First-principles data

Q: What does DFT (PBEsol) give for the (11-20) surface of CaMgAu2 in R-3m (7.0 Å film)?
A: The density of states within about 0.2 eV of the Fermi level is 0.404 states/eV per atom.